Zn4SbPN6 [Cm] was studied in DFT-r2SCAN, where its enthalpy of formation equals -0.2 eV atom⁻¹. SnAu2Sb [Pm] was studied in SevenNet-0 (machine-learned potential), where its volume equals 23 Å3/atom.